Simulation summary

| crystal | space group | case | functional | remark | result |
|---|---|---|---|---|---|
| reduced-density amorphous InGaZnO4 (ρ = 4.75 g cm⁻³) | - | O atom (neighbours Ga at 1.83 Å (which has 4 O), Zn at 1.98 Å (4 O), In at 2.09 Å (5 O)), quenched, defect-free, sample ID 7 | LAK ΔSCF on r²SCAN geometries | not checked against measurements; a learned potential made the glass | O 1s core-level binding energy shift relative to the O average in the defect-free film -0.09 eV |
| HfRuSi | P-62m, no. 189 | relaxed using the r2SCAN functional | HSE | - | a-axis ρ₀λ figure of merit in the constant-mean-free-path approximation 52.4 ×10⁻¹⁶ Ω m²; ρλ along the c axis at constant λ 6.72 ×10⁻¹⁶ Ω m²; ρλ product (constant mean free path, from the direction-averaged conductivity) 16.1 ×10⁻¹⁶ Ω m² |
| pristine TiN(100) | - | reaction MoCl5 → MoCl5* (between the inhibitors) at a full inhibitor layer of methanethiol (bound by MeSH → CH3S* + ½ H2; 6.2 per nm²), 1.78 nm² slab cell, gas phase at 10 Pa | transition-state theory on rev-vdW-DF2//r²SCAN+rVV10 | not checked against measurements; from a constrained structure, not a true saddle; its electronic state is in doubt; the adsorbed precursor is ionized, so this holds only at about one per cell; the top may be a constrained point on the way into the layer; with estimated vibrations | decadic logarithm of the rate coefficient in s⁻¹ for reaction out of the adsorbed state at 400 °C 9.1 |
| Ti2AlC | P6_3/mmc, no. 194 | molybdenum interstitial migration | r²SCAN | - | magnetic moment of the molybdenum atom in the minimum-energy configuration 0.0 μB; defect relaxation volume in the ground state 11.2 Å3; shortest Mo-Al distance in the lowest-energy state 2.43 Å; shortest Mo-Ti distance in the lowest-energy state 2.61 Å |
| adsorbate-free Ru(0001) | - | O atom (in ClMoO2; bonded to Mo, and to Ru of the surface; one of 2 alike) of the adsorbed product of the step MoO2Cl2 → MoO2Cl* + Cl*, adsorbed at a surface density of 0.99 × 10¹⁴ per cm² | RPBE ΔSCF on r²SCAN+rVV10 geometries | not checked against measurements; the product may have lower forms | O 1s XPS chemical shift referenced to O bonded to Mo in the free MoO2Cl2 molecule after addition of the adsorbate-free surface's work function -3.37 eV |
| splitting of an adsorbed N2 molecule into 2 N adatoms on Mo(110) | - | - | harmonic transition-state theory on rev-vdW-DF2 | this method missed its lab check on barriers | base-10 logarithm of the forward reaction rate constant in s⁻¹ at 200 °C 7.3; base-10 logarithm of the forward reaction rate constant in s⁻¹ at 300 °C 8.4; base-10 logarithm of the forward reaction rate constant in s⁻¹ at 400 °C 9.2; log10 k_b (s⁻¹ per site, unit coverages) at 300 °C -8.9; log10 of the reactive sticking coefficient at 300 °C 0.0 |
| F-covered Si(100)-p(2×1) with all dimers doubly occupied (one F per dimer Si) | - | O atom (bonded to Mo, and to Si of the surface) of intact adsorbed MoO2Cl2, adsorbed at a surface density of 0.85 × 10¹⁴ per cm² | PBEsol ΔSCF on r²SCAN+rVV10 geometries | not checked against measurements; a bond of the surface opens; less sure, as electrons probably drifted into a level that the hole pulls down | O 1s core-electron binding energy shift (ΔCEBE) relative to O bound to Mo in an isolated MoO2Cl2 molecule -1.54 eV |
| FeB-type HfSi | Pnma, no. 62 | r2SCAN-relaxed structure, b < c < a | LAK | - | G/A (ballistic) across (001) 0.215 ×10¹⁵ S/m²; G/A (ballistic) across (100) 0.232 ×10¹⁵ S/m²; G/A (ballistic) across (010) 0.251 ×10¹⁵ S/m²; G/A (ballistic) across (110) 0.243 ×10¹⁵ S/m²; G/A (ballistic) across (101) 0.225 ×10¹⁵ S/m²; G/A (ballistic) across (011) 0.244 ×10¹⁵ S/m² |
| gaseous Mo(NtBu)2H2 | - | name: bis(tert-butylimido)dihydridomolybdenum | ωB97M-V//ωB97X-D3(BJ) | - | ΔE for cation relaxation from the neutral equilibrium structure -0.62 eV; ΔE for anion relaxation from the neutral equilibrium structure -0.43 eV |
| *CH3CHCH → *CH2CHCH + *H on NiSi2(111) (Si-terminated) | - | - | harmonic transition-state theory on optB88-vdW//rev-vdW-DF2 | the same calculation in rev-vdW-DF2 missed its lab check on barriers | base-10 logarithm of the forward reaction rate constant in s⁻¹ at 200 °C 1.4; base-10 logarithm of the forward reaction rate constant in s⁻¹ at 300 °C 3.2; base-10 logarithm of the forward reaction rate constant in s⁻¹ at 400 °C 4.5; log10 k_b (s⁻¹ per site, unit coverages) at 300 °C 4.2 |
| MgO | Fm-3m | Au on Mg's site | HSE | - | nearest-neighbor Au-O distance (charge state 0) 2.19 Å; distance of the Au atom from the lattice site, charge 0 0.00 Å; nearest-neighbor Au-O distance (charge state -1) 2.32 Å; distance of the Au atom from the lattice site, charge -1 0.01 Å |
| surface reaction cyclo[CCHCH(O)CHCHCH](a) → CHCHCHCCHCHO(a) on the Ir(111) facet | - | - | RPBE//rev-vdW-DF2 | - | transition-state energy relative to the adsorbed reactant 0.96 eV |
| amorphous Si40O40N18C10H14 cell representing SiOCN with 11 at.% H | - | one triplet O2 molecule, at the bottleneck of one cell, ring of 7 Si, 2 N and 5 O atoms, centered 1.73 Å from the nearest atom of the unperturbed glass, shortest contact O–O 2.37 Å | r²SCAN+rVV10 | the glass is a bond-switching model; the search can miss sites where the gas takes an electron or reacts | site-to-site jump distance across the barrier 7.0 Å; max net atomic shift over the hop (glass atoms only) 0.1 Å; hopping barrier for that one jump from its shallower minimum, using coarser settings 1.86 eV; saddle-point energy of that single hop relative to its lower-energy endpoint (lower-precision settings) 1.87 eV |
| an O vacancy near the interface of amorphous HfO2 on amorphous Al2O3 | - | 1.9 Å into the amorphous Al2O3 from interface 1, total charge 0, reaction: the O vacancy + H2 → 2 H on its cations | HISS + transition-state theory with a kT/h prefactor | one path at one site in one model; not checked against measurements | base-10 logarithm of the zero-point-corrected forward rate in s⁻¹ at 125 °C 1.1; base-10 logarithm of the zero-point-corrected forward rate in s⁻¹ at 400 °C 6.1; log10 k_r (s⁻¹, ZPE-corrected, T = 125 °C) -14.5; log10 k_r (s⁻¹, ZPE-corrected, T = 400 °C) -3.0 |
| gas-phase dissociative electron attachment e⁻ + Ni(CO)3(NMe3) → Ni(CO)3⁻ + NMe3 | - | - | ωB97M-V//ωB97X-D3(BJ) | not checked against measurements | thermochemical onset at 0 K -0.20 eV |
| gaseous Zn(Me-amd) | - | name: (N,N'-dimethylacetamidinato)zinc | ωB97M-V//ωB97X-D3(BJ) | - | Zn(4s) character of the hole left by vertical ionisation 61 %; N(2p) character of the hole left by vertical ionisation 17 %; N(2s) character of the hole left by vertical ionisation 5 %; proportion of the orbital vacated on vertical ionisation lying outside the occupied shells of the free atoms 14 %; root-mean-square (RMS) radius of the orbital from which the electron is removed in vertical ionization 1.9 Å |
| monoclinic HfO2 | P2_1/c, no. 14 | carbon-fluorine pair (C(O)–F(O)), charge +2, spin 1/2, on the O site with 3 Hf at a mean 2.08 Å and the O site with 3 Hf at a mean 2.08 Å, about C1 symmetry, nucleus: O with 4 Hf at 2.12 to 2.25 Å, 3.19 Å from the atom with the most spin | PBEsol on HSE06 geometries | - | ¹⁷O hyperfine coupling (A_xx + A_yy + A_zz)/3 -5.54 MHz; b(¹⁷O) in A∥ = a + 2b -2.26 MHz; C_Q(¹⁷O) -0.84 MHz; ∫(ρ↑ − ρ↓) dV over the atom's Voronoi cell 0.020 electrons |
| La3B2N4 | Immm, no. 71 | r2SCAN-optimized geometry with lattice parameters a < b < c | r²SCAN + Boltzmann transport with a constant mean free path | this method missed its lab check; so anisotropic that a polycrystal's value can lie far from the mean | effective carrier density derived from the magnitude of the averaged Hall coefficient at 295 K 1.73 ×10²² cm⁻³; μ_H/λ at 295 K (mean free path λ in nm) 0.807 cm2/V·s |
| adsorbate-free Rh(111) | - | surface Rh atom (bonded to H and 9 Rh, and to Si of the adsorbate; 0.1 Å above the adsorbate-free surface's top heavy atom; one of 3 alike) beside the adsorbed product of the step SiH3* → SiH2* + H* (earlier: SiH4 dissociates at its bond to H), adsorbed at a surface density of 1.01 × 10¹⁴ per cm² | PBEsol ΔSCF on r²SCAN+rVV10 geometries | its lab check passed, but had no case like this; two H had left the Si atom beforehand, which the equation doesn't show; the product may have lower forms | Rh 3d5/2 core-level binding energy relative to E_F (calibrated against one experimental peak) 306.95 eV; Rh 3d5/2 BE shift from the substrate signal -0.27 eV |
| WBe12 | I4/mmm, no. 139 | relaxed using the r2SCAN functional | r²SCAN + SOC + Boltzmann transport with a constant mean free path | not checked against measurements | three-axis average of the transverse orbital MR at a field-mean free path product of 100 T nm 2.5 %; three-axis average of the transverse orbital MR at a field-mean free path product of 1000 T nm 72 %; longitudinal Lorentz-force magnetoresistance Δρ/ρ_0 (three-axis mean, B × mean free path = 100 T nm) 0.88 %; longitudinal Lorentz-force magnetoresistance Δρ/ρ_0 (three-axis mean, B × mean free path = 1000 T nm) 16 % |
| t-ZrO2:Ba (P42/nmc) with 3.12% Ba on the cation sublattice and 1.56% charge-compensating V_O on the O sublattice | - | unstressed, disorder represented by a single Zr31BaO63 quasirandom cell | r²SCAN+rVV10 | not checked against measurements; the cell is held, and may deform if free | one third of the trace of the optical dielectric tensor 5.06 |
| Ta(CH3C(CH2)CH3)Br4 adsorbed on Al-terminated Al3Ta(110) | - | - | r²SCAN+rVV10//rev-vdW-DF2 | the same calculation in rev-vdW-DF2 missed its lab check | ΔE_f [Ta(s), HBr(g), CH4(g), H2(g) reference] -2.08 eV |
| corundum (Al2O3) | - | oxygen-site nitrogen, charge 0, spin 1/2, about C2 symmetry, nucleus: Al with 5 O at 1.86 to 2.00 Å and 1 N at 1.89 Å, 1.89 Å from the atom with the most spin, mean of 2 alike | r²SCAN on HSE06 geometries | the isotropic part lacks core polarization | ²⁷Al isotropic hyperfine coupling constant -22.3 MHz; ²⁷Al anisotropic hyperfine constant b (A∥ = a + 2b) 1.44 MHz |
| 8-formula-unit anatase TiO2 cell containing 1 Ca_Ti and 2 F_O | - | most stable ordering identified (P-42m), optimized at zero stress, undistorted anatase axes labeled so that a ≤ b, single-domain state at 0 K and fixed strain | GGA-PBEsol | the same calculation in r2SCAN+rVV10 missed its lab check | average total (electronic + ionic) dielectric constant 38.3; static κ along the a axis 46.5; static dielectric constant along b 46.5; static k value in the c direction 21.8 |
| reaction Mo((CH3)3CN)2(N(CH3)2)2* → Mo((CH3)3CN)2(CH3NCH2)(N(CH3)2)* + H* on Si-terminated Mo3Si(110) | - | - | rev-vdW-DF2 | - | C–H distance in the transition state, breaking bond 1.57 Å; ν‡ (magnitude of the imaginary frequency, fixed slab) 884 cm⁻¹; total net Bader charge of the adsorbed species in the TS geometry -1.60 e; ΔZPE‡ (forward) -0.16 eV |
| the gas-phase dissociative ionization e⁻ + MoH2F3 → MoH2F2⁺ (rearranged) + F + 2 e⁻ | - | - | CCSD(T)//ωB97X-D3(BJ) | not checked against measurements | thermochemical onset at 0 K 13.33 eV |
| gas-phase dissociation Co(CO)2(NO)(NCMe) → Co(CO)2(NCMe) + NO | - | NCMe: acetonitrile | r²SCAN-D4//ωB97X-D3(BJ) | not checked against measurements | bond dissociation energy at 0 K 2.41 eV |
| amorphous phase of In-Ga-Zn-O with 4:1:1 cation stoichiometry | - | O atom (bonded to 2 In, 1 Ga and 1 Zn at 2.05 to 2.23 Å), quenched, defect-free, sample ID 4 | HSE06 on r²SCAN geometries | such values missed their lab check; a learned potential made the glass | C_Q(¹⁷O) 1.72 MHz |
| V_O near the interface of orthorhombic Hf0.5Zr0.5O2 with its (100) face on amorphous SiO2 | - | 1.8 Å into the amorphous SiO2 from interface 1, total charge 0, reaction: Si-Si + H2 → Si-H + H-Si | r²SCAN+rVV10 | one path at one site in one model; the products have a lower arrangement; not checked against measurements | energy of the final state with respect to the neutral site plus free H2 0.39 eV |
| gaseous Te2 | - | name: ditellurium | binary-encounter-Bethe (BEB) theory on Hartree-Fock orbitals with an ωB97M-V threshold | not checked against measurements; its ionization threshold is unsure | electron-impact TICS at 10 eV 1.36 Å²; electron-impact TICS at 12 eV 3.01 Å²; electron-impact TICS at 15 eV 5.48 Å²; electron-impact TICS at 20 eV 8.21 Å²; electron-impact TICS at 30 eV 10.9 Å²; electron-impact TICS at 50 eV 11.7 Å² |
| Gd_Hf–V_O complex at the 180° (010) domain wall in orthorhombic Pca2_1 Hf0.5Zr0.5O2 | - | tetragonal pattern preserved, polar layers aligned, layered cation ordering along c, charge state +1, defect at (0, 0, 0) and (0.25, -0.25, 0.25) in the nonpolar parent cell, 3-fold coordinated O site, one defect per 53 Å² of wall area, wall motion with O remaining inside its cation tetrahedron | r²SCAN on r²SCAN+rVV10 geometries | not checked against measurements; the wall slides freely from some places; a well on the path isn't counted; uncorrected for its images' field, which can attract the wall | overall energy barrier for the domain wall to pass the defect, easier direction 0.669 eV; E_a for domain-wall motion past the defect (overall, hard direction) 0.789 eV |
| amorphous phase of In-Ga-Zn-O with 2:1:1 cation stoichiometry | - | O atom (neighbours Ga at 1.83 Å (which has 4 O), Zn at 1.94 Å (4 O), In at 2.10 Å (5 O); 3.05 Å from the defect) at an O vacancy (charge +2; the missing O was bonded to 1 In, 2 Ga and 1 Zn; nearest metals Ga at 2.1 Å, Ga at 2.2 Å, In at 2.7 Å, Ga at 3.0 Å and Zn at 3.1 Å) | r²SCAN with a full core hole | such values missed their lab check; a learned potential made the glass; includes a lasting rearrangement of the glass | O K-edge absorption onset shift relative to the same atom without the defect -0.03 eV; O K-edge absorption centroid shift relative to the same atom without the defect 0.06 eV |